Simulation summary

Calculations on Ga2SeSTe [Cc] with HSE06 yield an onset of strong absorption (10 per μm) of 3.453 eV, a reflectance at 589 nm of 19.83 %, a refractive index at 589 nm of 2.605, an extinction coefficient at 589 nm of 0.000, a refractive index at 193 nm of 2.396 and an extinction coefficient at 193 nm of 1.953.